reaction Hf(NH3)Cp2Cl2* → Hf(HCl)(NH2)Cp2Cl* on Hf/N-terminated HfN(100) / harmonic transition-state theory on rev-vdW-DF2 (remark: this method missed its lab check on barriers; the barrier may be far too high, as the path may not begin at the reactant's lowest pose; only an estimate, as no saddle converged) / log10 of the forward rate constant in s⁻¹ (200 °C) -6.4 / log10 of the forward rate constant in s⁻¹ (300 °C) -3.0 / log10 of the forward rate constant in s⁻¹ (400 °C) -0.5
reaction Rh(PF3)* → Rh* + PF3* on Al/Rh-terminated RhAl(110) precovered with 11.9 Al per nm², surface cell area 1.01 nm² / harmonic transition-state theory on optB88-vdW//rev-vdW-DF2 (remark: the same calculation in rev-vdW-DF2 missed its lab check on clean surfaces' barriers) / log10 of the forward rate constant in s⁻¹ (200 °C) 7.0 / log10 of the forward rate constant in s⁻¹ (300 °C) 8.1 / log10 of the forward rate constant in s⁻¹ (400 °C) 8.9 / log10 of the backward rate constant in s⁻¹ (300 °C, per site at unit coverages) 11.8
reaction AlH3(N(CH3)3)* → AlH3* + N(CH3)3* on Al/Ni-terminated NiAl(110) precovered with 2.1 PF3 per nm², surface cell area 0.94 nm² / harmonic transition-state theory on optB88-vdW//rev-vdW-DF2 (remark: the same calculation in rev-vdW-DF2 missed its lab check on clean surfaces' barriers; only an estimate, as no saddle converged; may be too fast, as any rise to the separated fragments isn't counted) / log10 of the forward rate constant in s⁻¹ (200 °C) 5.4 / log10 of the forward rate constant in s⁻¹ (300 °C) 6.9 / log10 of the forward rate constant in s⁻¹ (400 °C) 8.0 / log10 of the reaction probability per collision from the gas (300 °C, if the layer doesn't block it) 0.0
reaction Rh(Me-amd)(CO)2* → Rh(Me-amd)(CO)* + CO* on Rh(111) precovered with 1.9 Me-amd per nm², 1.57 nm² cell, Me-amd: N,N'-dimethylacetamidinate / harmonic transition-state theory on RPBE//rev-vdW-DF2 (remark: may be too fast, as any rise to the separated fragments isn't counted) / log10 of the forward rate constant in s⁻¹ (200 °C) 13.0 / log10 of the forward rate constant in s⁻¹ (300 °C) 13.1 / log10 of the forward rate constant in s⁻¹ (400 °C) 13.1 / log10 of the reaction probability per collision from the gas (300 °C, if the layer doesn't block it) -7.3
the reaction CCHCH2O* → CH2CHC* + O* on Pt(111) / harmonic transition-state theory on optB88-vdW//rev-vdW-DF2 (remark: the same calculation in rev-vdW-DF2 missed its lab check on barriers) / log10 of the forward rate constant in s⁻¹ (200 °C) 2.1 / log10 of the forward rate constant in s⁻¹ (300 °C) 4.1 / log10 of the forward rate constant in s⁻¹ (400 °C) 5.5 / log10 of the backward rate constant in s⁻¹ (300 °C, per site at unit coverages) 3.3
the reaction HCOOH* → CHOH* + O* on Ru(0001) precovered with 2.9 tmm per nm², 1.02 nm² cell, tmm: trimethylenemethane / harmonic transition-state theory on optB88-vdW//rev-vdW-DF2 (remark: the same calculation in rev-vdW-DF2 missed its lab check on clean surfaces' barriers; the barrier may be too high, as the path starts above the reactants' lowest state) / log10 of the forward rate constant in s⁻¹ (200 °C) 2.0 / log10 of the forward rate constant in s⁻¹ (300 °C) 3.9 / log10 of the forward rate constant in s⁻¹ (400 °C) 5.3 / log10 of the reaction probability per collision from the gas (300 °C, if the layer doesn't block it) -9.8
reaction Ni(iPr-amd)2* → Ni(iPr-amd)* + iPr-amd* on Ni/Si-terminated NiSi(111), iPr-amd: N,N'-diisopropylacetamidinate / harmonic transition-state theory on RPBE//rev-vdW-DF2 (remark: the surface itself rearranges; no saddle was found on the path) / log10 of the forward rate constant in s⁻¹ (200 °C) 5.9 / log10 of the forward rate constant in s⁻¹ (300 °C) 7.3 / log10 of the forward rate constant in s⁻¹ (400 °C) 8.2 / log10 of the backward rate constant in s⁻¹ (300 °C, per site at unit coverages) -19.8 / log10 of the reaction probability per collision from the gas (300 °C) -14.0
the reaction ZrBr2* + H* → ZrBr* + HBr* on Al-terminated D023-ZrAl3(110) / harmonic transition-state theory on optB88-vdW//rev-vdW-DF2 (remark: the same calculation in rev-vdW-DF2 missed its lab check on barriers) / log10 of the forward rate constant in s⁻¹ (200 °C, per site at unit coverages) -8.5 / log10 of the forward rate constant in s⁻¹ (300 °C, per site at unit coverages) -4.7 / log10 of the forward rate constant in s⁻¹ (400 °C, per site at unit coverages) -2.0 / log10 of the backward rate constant in s⁻¹ (300 °C, per site at unit coverages) 12.3
CH₂CH₂N(CH₂)CH₂_ads → CH₂CHN(CH₂)CH₂_ads + H_ads on aluminum-terminated Ni₂Al₃(10-11) / harmonic transition-state theory on RPBE//rev-vdW-DF2 / log10 of the forward rate constant in s⁻¹ (200 °C) 4.0 / log10 of the forward rate constant in s⁻¹ (300 °C) 5.6 / log10 of the forward rate constant in s⁻¹ (400 °C) 6.8 / log10 of the backward rate constant in s⁻¹ (300 °C, per site at unit coverages) 4.5
reaction MoH2(cyclo[CCHCHCHCH])(Cp)* → MoH2(Cp)* + cyclo[CCHCHCHCH]* on Mo/Si-terminated tetragonal MoSi2(110) / harmonic transition-state theory on rev-vdW-DF2 (remark: this method missed its lab check on barriers; an adsorbate's ring lies on the surface, and has nearly left its metal) / log10 of the forward rate constant in s⁻¹ (200 °C) -4.2 / log10 of the forward rate constant in s⁻¹ (300 °C) -1.1 / log10 of the forward rate constant in s⁻¹ (400 °C) 1.1
the reaction Ru(CH3C(O)CHC(CH2)O)(acac)* → Ru(acac)* + CH3C(O)CHC(CH2)O* on Al/Ru-terminated RuAl(110), acac: acetylacetonate / harmonic transition-state theory on rev-vdW-DF2 (remark: this method missed its lab check on barriers; DFT didn't follow the whole path) / log10 of the forward rate constant in s⁻¹ (200 °C) 0.6 / log10 of the forward rate constant in s⁻¹ (300 °C) 3.0 / log10 of the forward rate constant in s⁻¹ (400 °C) 4.7 / log10 of the backward rate constant in s⁻¹ (300 °C, per site at unit coverages) -1.9
the reaction CoCl2* → CoCl* + Cl* on Al/Co-terminated CoAl(110) precovered with 5.5 C2H5 per nm², 0.91 nm² cell / harmonic transition-state theory on rev-vdW-DF2 (remark: this method missed its lab check on clean surfaces' barriers; the layer rearranges into a higher form than its reference, and a lower one may exist; the saddle has no imaginary mode on a rigid slab; the search may have missed a lower arrangement of the layer) / log10 of the forward rate constant in s⁻¹ (200 °C) 12.1 / log10 of the forward rate constant in s⁻¹ (300 °C) 12.2 / log10 of the forward rate constant in s⁻¹ (400 °C) 12.2
reaction Al(acac)(CH3)* → Al(acac)* + CH3* on Al/Cu-terminated η2-CuAl(001) (axes b < c < a), acac: acetylacetonate / harmonic transition-state theory on r²SCAN+rVV10//rev-vdW-DF2 (remark: the same calculation in rev-vdW-DF2 missed its lab check on barriers; the barrier may be too low, as DFT didn't follow the whole path; a much lower path may exist) / log10 of the forward rate constant in s⁻¹ (200 °C) -5.9 / log10 of the forward rate constant in s⁻¹ (300 °C) -2.5 / log10 of the forward rate constant in s⁻¹ (400 °C) -0.1 / log10 of the backward rate constant in s⁻¹ (300 °C, per site at unit coverages) 4.5
conversion of adsorbed CH₃C(O)₂CHC(CH₂)O and adsorbed oxygen into adsorbed CH₃C(O)₂CHC(CH)O and adsorbed OH on Ir(100) / harmonic transition-state theory on RPBE//rev-vdW-DF2 / log10 of the forward rate constant in s⁻¹ (200 °C, per site at unit coverages) 0.5 / log10 of the forward rate constant in s⁻¹ (300 °C, per site at unit coverages) 2.6 / log10 of the forward rate constant in s⁻¹ (400 °C, per site at unit coverages) 4.2 / log10 of the backward rate constant in s⁻¹ (300 °C, per site at unit coverages) 1.6
reaction Ta(HN(CH3)2)(N(CH3)2)4(NH)* → Ta(N(CH3)2)4(NH)* + HN(CH3)2* on N-terminated ε-TaN(10-11) / harmonic transition-state theory on rev-vdW-DF2 (remark: this method missed its lab check on barriers) / log10 of the forward rate constant in s⁻¹ (200 °C) 12.3 / log10 of the forward rate constant in s⁻¹ (300 °C) 12.6 / log10 of the forward rate constant in s⁻¹ (400 °C) 12.8 / log10 of the backward rate constant in s⁻¹ (300 °C, per site at unit coverages) -15.8
scission of surface-bound CH₃N(C)CHCNC into surface-bound CH₃N(C)CHC and CN on Co(0001) / harmonic transition-state theory on r²SCAN+rVV10//rev-vdW-DF2 (remark: the same calculation in rev-vdW-DF2 missed its lab check on barriers) / log10 of the forward rate constant in s⁻¹ (200 °C) 8.4 / log10 of the forward rate constant in s⁻¹ (300 °C) 9.3 / log10 of the forward rate constant in s⁻¹ (400 °C) 9.9 / log10 of the backward rate constant in s⁻¹ (300 °C, per site at unit coverages) 4.1
reaction MoO2(acac)2* → MoO(acac)2* + O* on Mo(110) precovered with 1.7 acac per nm², 1.75 nm² cell, acac: acetylacetonate / harmonic transition-state theory on rev-vdW-DF2 (remark: this method missed its lab check on clean surfaces' barriers; the saddle has no imaginary mode on a rigid slab; the layer rearranges into a higher form than its reference, and a lower one may exist; the search may have missed a lower arrangement of the layer; may be too fast, as any rise to the separated fragments isn't counted) / log10 of the forward rate constant in s⁻¹ (200 °C) 4.2 / log10 of the forward rate constant in s⁻¹ (300 °C) 5.7 / log10 of the forward rate constant in s⁻¹ (400 °C) 6.7 / log10 of the reaction probability per collision from the gas (300 °C, if the layer doesn't block it) 0.0
reaction Co(Me-amd)2* → Co(CH3NC(CH3)NCH2)(Me-amd)* + H* on Co/Si-terminated CoSi(100) precovered with 3.8 I per nm², 1.56 nm² cell, Me-amd: N,N'-dimethylacetamidinate / harmonic transition-state theory on rev-vdW-DF2 (remark: this method missed its lab check on clean surfaces' barriers; the barrier may be far too high, as the path may not begin at the reactant's lowest pose; the search may have missed a lower arrangement of the layer; may be too fast, as any rise to the separated fragments isn't counted) / log10 of the forward rate constant in s⁻¹ (200 °C) -6.0 / log10 of the forward rate constant in s⁻¹ (300 °C) -2.5 / log10 of the forward rate constant in s⁻¹ (400 °C) -0.1
SiBrCH₃* → SiCH₃* + Br* on Si-terminated HfSi(210) (b < c < a) / harmonic transition-state theory on RPBE//rev-vdW-DF2 (remark: only an estimate, as no saddle converged) / log10 of the forward rate constant in s⁻¹ (200 °C) 12.1 / log10 of the forward rate constant in s⁻¹ (300 °C) 12.2 / log10 of the forward rate constant in s⁻¹ (400 °C) 12.3 / log10 of the backward rate constant in s⁻¹ (300 °C, per site at unit coverages) 12.3
CH₃NH₂_ads → CH₃_ads + NH₂_ads on ScSi(010) (Sc/Si-term., c < a < b) / harmonic transition-state theory on optB88-vdW//rev-vdW-DF2 (remark: the same calculation in rev-vdW-DF2 missed its lab check on barriers) / log10 of the forward rate constant in s⁻¹ (200 °C) 0.3 / log10 of the forward rate constant in s⁻¹ (300 °C) 2.5 / log10 of the forward rate constant in s⁻¹ (400 °C) 4.1 / log10 of the backward rate constant in s⁻¹ (300 °C, per site at unit coverages) -9.5 / log10 of the reaction probability per collision from the gas (300 °C) -3.5
the reaction SiH4* → SiH3* + H* on Si-terminated Mo3Si(110) precovered with 17.7 F per nm², 1.35 nm² cell / harmonic transition-state theory on r²SCAN+rVV10//rev-vdW-DF2 (remark: the same calculation in rev-vdW-DF2 missed its lab check on clean surfaces' barriers; the surface itself rearranges; it may split as it lands; the barrier may be too high, as the path starts above the reactants' lowest state; the layer rearranges into a higher form than its reference, and a lower one may exist) / log10 of the forward rate constant in s⁻¹ (200 °C) -15.1 / log10 of the forward rate constant in s⁻¹ (300 °C) -10.7 / log10 of the forward rate constant in s⁻¹ (400 °C) -7.7
surface reaction CH₂CHC* → CHCHC* + H* over θ-CuAl₂(101) (Al/Cu termination) / harmonic transition-state theory on r²SCAN+rVV10//rev-vdW-DF2 (remark: the same calculation in rev-vdW-DF2 missed its lab check on barriers; the surface itself rearranges) / log10 of the forward rate constant in s⁻¹ (200 °C) 1.9 / log10 of the forward rate constant in s⁻¹ (300 °C) 3.9 / log10 of the forward rate constant in s⁻¹ (400 °C) 5.3 / log10 of the backward rate constant in s⁻¹ (300 °C, per site at unit coverages) 3.4
SiHCl₃* → SiCl₃* + H* on δ-Ni₂Si(100) (b < a < c), Ni-terminated, 13.4 Si nm⁻² precoverage, surface cell area 1.05 nm² / harmonic transition-state theory on rev-vdW-DF2 (remark: this method missed its lab check on clean surfaces' barriers; the surface itself rearranges) / log10 of the forward rate constant in s⁻¹ (200 °C) 6.9 / log10 of the forward rate constant in s⁻¹ (300 °C) 7.8 / log10 of the forward rate constant in s⁻¹ (400 °C) 8.4 / log10 of the backward rate constant in s⁻¹ (300 °C, per site at unit coverages) -3.0 / log10 of the reaction probability per collision from the gas (300 °C) -4.3
the reaction CNC(CH3)NC* → CNC(CH2)NC* + H* on Ni(111) / harmonic transition-state theory on rev-vdW-DF2 (remark: this method missed its lab check on barriers) / log10 of the forward rate constant in s⁻¹ (200 °C) -4.0 / log10 of the forward rate constant in s⁻¹ (300 °C) -1.2 / log10 of the forward rate constant in s⁻¹ (400 °C) 0.9 / log10 of the backward rate constant in s⁻¹ (300 °C, per site at unit coverages) 3.6